HSE06 ΔSCF on r²SCAN geometries run on amorphous InGaZnO4 of low density (5.24 g/cm³), random atom, defect-free (remark: not checked against measurements; a learned potential made the glass) finished: Ga 2p core-level shift (CLS) averaged over 16 sites and referenced to the mean Ga binding energy in the defect-free film = -0.04 eV, Ga 2p binding energy minus its mean over Ga atoms in the defect-free film, lowest of 16 sites = -0.52 eV, ΔBE(Ga 2p) relative to the Ga mean in the defect-free film (max of 16 sites) = 0.45 eV, 1σ width of the Ga 2p core-level shift (CLS) distribution for 16 sites = 0.25 eV, avg. ΔBE(Ga 2p) (13 sites bonded to 4 O, vs. mean Ga BE of the defect-free film) = -0.01 eV, avg. ΔBE(Ga 2p) (3 sites bonded to 5 O, vs. mean Ga BE of the defect-free film) = -0.15 eV